When a neutral Sn vacancy (next to 1 S and 3 Se) in a sheet of Sn3Se3S (28-atom cell) is calculated with DFT-PBEsol, the height between the outermost atoms is 6.907 Å, the mean outward shift of the defect site's first shell of neighbours is -0.289 Å and the largest shift of a host atom is 1.356 Å.
When a neutral Se-on-S antisite defect (Se$_\text{S}$) (next to 2 Hf and 1 Ti) in a sheet of Hf$_2$TiS$_4$Se$_2$ (supercell of 27 atoms) is calculated with DFT (r2SCAN), the height between the outermost atoms is 3.128 Å, the mean outward shift of the defect site's first shell of neighbours is 0.016 Å and the largest shift of a host atom is 0.023 Å.
When a neutral Se vacancy (V$_\text{Se}$) (site 1 of 5) in a sheet of InGa$_5$TeSe$_5$ (supercell of 36 atoms) is calculated with DFT (r2SCAN), the height between the outermost atoms is 5.246 Å, the mean outward shift of the defect site's first shell of neighbours is -0.295 Å and the largest shift of a host atom is 0.692 Å.
We ran DFT (r2SCAN) on a neutral S vacancy (V$_\text{S}$) (site 2 of 5) in a sheet of ordered Sn$_{0.8}$Ge$_{0.2}$SSe (supercell of 30 atoms) and found that its height between the outermost atoms is 3.947 Å, its mean outward shift of the defect site's first shell of neighbours is 0.130 Å and its largest shift of a host atom is 0.888 Å.
We ran DFT (r2SCAN) on a neutral Pt-on-Se antisite defect (Pt$_\text{Se}$) (next to 2 Pt and 1 Te) in a sheet of PtTeSe$_4$ (supercell of 36 atoms) and found that its height between the outermost atoms is 3.185 Å, its mean outward shift of the defect site's first shell of neighbours is -0.034 Å and its largest shift of a host atom is 0.287 Å.
When a neutral Zn-on-Cd antisite defect (Zn$_\text{Cd}$) in a sheet of CdZn$_2$Se$_3$ (supercell of 36 atoms) is calculated with DFT (r2SCAN), the height between the outermost atoms is 3.156 Å and the largest shift of a host atom is 0.224 Å.
We ran DFT (r2SCAN) on a neutral S-on-Se antisite defect (S$_\text{Se}$) in a sheet of NbWS$_3$Se (supercell of 36 atoms) and found that its height between the outermost atoms is 3.253 Å, its mean outward shift of the defect site's first shell of neighbours is -0.014 Å and its largest shift of a host atom is 0.064 Å.
When a neutral Te vacancy (V$_\text{Te}$) in a sheet of InSiTe$_3$ (supercell of 30 atoms) is calculated with DFT (r2SCAN), the height between the outermost atoms is 3.912 Å and the largest shift of a host atom is 0.479 Å.
When Te substituting for S (site 1 of 3) in a sheet of Pt2S3Se (5.56% Te) is calculated with hybrid DFT (HSE06), the height between the outermost atoms is 2.907 Å, the mean distance from the doped site to its 3 nearest neighbours is 2.614 Å and the change in area per atom is 1.059 %.
We ran hybrid DFT (HSE06) on a neutral Pt vacancy (next to 2 S and 4 Se) in a sheet of Pt2SSe3 (24-atom cell) and found that its height between the outermost atoms is 3.299 Å, its mean outward shift of the defect site's first shell of neighbours is -0.112 Å and its largest shift of a host atom is 0.684 Å.
We ran hybrid DFT (HSE06) on a neutral Pt-on-Pd antisite in a sheet of Pt3PdSe8 (48-atom cell) and found that its height between the outermost atoms is 2.613 Å, its mean outward shift of the defect site's first shell of neighbours is 0.000 Å and its largest shift of a host atom is 0.002 Å.
When a sheet of HfSHBr (R3m) (2 layers) is calculated with HSE06+D3, the height between the outermost atoms is 10.34 Å and the mean spacing of the layers is 6.849 Å.
When a neutral Te vacancy in a sheet of GeTe (36-atom cell) is calculated with DFT (r2SCAN), the height between the outermost atoms is 4.894 Å, the mean outward shift of the defect site's first shell of neighbours is 0.051 Å and the largest shift of a host atom is 0.142 Å.
When a neutral S-on-Se antisite (site 3 of 4) in a sheet of Sn3GeS4Se4 (36-atom cell) is calculated with hybrid DFT (HSE06), the height between the outermost atoms is 3.316 Å, the mean outward shift of the defect site's first shell of neighbours is -0.004 Å and the largest shift of a host atom is 0.029 Å.
When a neutral Mg vacancy in a sheet of MgSn3O4 (32-atom cell) is calculated with hybrid DFT (HSE06), the height between the outermost atoms is 2.559 Å, the mean outward shift of the defect site's first shell of neighbours is 0.180 Å and the largest shift of a host atom is 0.418 Å.
When S substituting for Se (S$_\text{Se}$) (site 1 of 3) in a sheet of ordered WSe$_{1.5}$Te$_{0.5}$ (dopant: S, 16.7%) is calculated with hybrid DFT (HSE06), the height between the outermost atoms is 3.727 Å, the mean distance from the doped site to its 3 nearest neighbours is 2.386 Å and the change in area per atom is -0.491 %.
When a neutral Zr vacancy (V$_\text{Zr}$) in a sheet of ordered Hf$_{0.5}$Zr$_{0.5}$S$_{0.5}$Se$_{1.5}$ (supercell of 48 atoms) is calculated with DFT (r2SCAN), the height between the outermost atoms is 3.338 Å, the mean outward shift of the defect site's first shell of neighbours is -0.273 Å and the largest shift of a host atom is 2.047 Å.
We ran DFT (r2SCAN) on a neutral Hf vacancy (V$_\text{Hf}$) (site 1 of 4) in a sheet of ordered Hf$_{0.8}$Ti$_{0.2}$S$_{0.2}$Se$_{1.8}$ (supercell of 30 atoms) and found that its height between the outermost atoms is 3.598 Å.
We ran DFT-PBEsol on Li substituting for Ge (Li$_\text{Ge}$) (3-fold site) in a sheet of ordered GeSe$_{0.5}$Te$_{0.5}$ (dopant: Li, 25%) and found that its height between the outermost atoms is 3.091 Å, its mean distance from the doped site to its 3 nearest neighbours is 2.798 Å and its change in area per atom is -7.582 %.
When a neutral Se vacancy (V$_\text{Se}$) (site 2 of 4) in a sheet of Hf$_2$TiSe$_4$Te$_2$ (supercell of 27 atoms) is calculated with DFT (r2SCAN), the height between the outermost atoms is 3.505 Å, the mean outward shift of the defect site's first shell of neighbours is 0.332 Å and the largest shift of a host atom is 0.358 Å.
We ran DFT-PBEsol on a neutral Cd vacancy (V$_\text{Cd}$) in a sheet of CdMn$_2$Br$_6$ (supercell of 36 atoms) and found that its height between the outermost atoms is 3.099 Å, its mean outward shift of the defect site's first shell of neighbours is 0.046 Å and its largest shift of a host atom is 0.135 Å.
We ran DFT (r2SCAN) on a neutral Se-on-Ti antisite in a sheet of Zr2TiSe6 (36-atom cell) and found that its height between the outermost atoms is 3.104 Å, its mean outward shift of the defect site's first shell of neighbours is 0.045 Å and its largest shift of a host atom is 0.054 Å.
When a 2D sheet of HMnCl$_3$ (P-1, triclinic) (2L) is calculated with r2SCAN+rVV10 (remark: not the ground state), the height between the outermost atoms is 10.82 Å and the mean spacing of the layers is 6.710 Å.
We ran DFT (r2SCAN) on a neutral S vacancy (V$_\text{S}$) (next to 3 Mo) in a sheet of Ta$_2$WMo$_2$S$_{10}$ (supercell of 30 atoms) and found that its height between the outermost atoms is 3.210 Å, its mean outward shift of the defect site's first shell of neighbours is -0.010 Å and its largest shift of a host atom is 0.116 Å.